Simulation summary

Q: What does HISS give for a Si dangling bond (backed by three C) with N in place of the Si near the interface of SiO2 on the polar faces of 4H-SiC (model 3) (0.7 Å into the 4H-SiC from its (0001) silicon-face interface with SiO2 (interface 1)) (remark: one site in one model; the same calculation in HSE06 missed its lab check)?
A: The transition level above valence band of 4H-SiC (+1/0) is 1.06 eV and the transition level above valence band of 4H-SiC (0/-1) is 3.56 eV.